First-principles data

| formula | system | method | remark | core-electron binding energy shift ΔCEBE of Zn 2p from the Zn mean in the defect-free film [eV] |
|---|---|---|---|---|
| amorphous InGaZnO₄ cooled from the melt at 270 K/ps | Zn atom (neighbours O at 1.89, 1.92, 2.15 and 2.38 Å; nearest metal Zn at 3.03 Å; 1.73 Å from the defect) at an O vacancy (charge +2; the missing O was bonded to 1 In, 1 Ga and 1 Zn; nearest metals Zn at 1.7 Å, In at 2.1 Å, Ga at 2.9 Å, Zn at 3.2 Å and Zn at 3.5 Å) | HSE06 ΔSCF on r2SCAN geometries | not checked against measurements; a learned potential made the glass; includes a lasting rearrangement of the glass; without the cell's charged background, about 0.2 eV higher per unit of positive charge | 0.77 |